Computed values

HISS predicts that Sn_Ga-F complex near the a-Al2O3/a-InGaZnO4 interface (0.6 angstroms inside the InGaZnO4 (amorphous) from interface 1) (remark: one site in one model; shallow levels aren't counted; includes a wider rearrangement of the stack) has a stable charge state at the VBM of amorphous InGaZnO4 of 2 e and a stable charge state at the CBM of amorphous InGaZnO4 of 0.00 e.
TASK gives an O vacancy with added 2 H near the interface of amorphous SiO2 on amorphous InGaZnO4 (model 2) (3.2 Å into the amorphous InGaZnO4 from interface 1) (remark: one site in one model; shallow levels aren't counted; the passivant doesn't stay bonded at the defect; the defect moves or rebonds away from this site; its depth differs with its charge) a stable charge state at the VBM of amorphous InGaZnO4 of 4 e and a stable charge state at the CBM of amorphous InGaZnO4 of 2 e.